crystal; symmetry; theory; wavelength of the dip in reflectivity [nm]; dip reflectance [%]
TiSiS; P4/nmm; r²SCAN; 470; 46
BaMg₆In₆; Immm; r²SCAN; 720; 71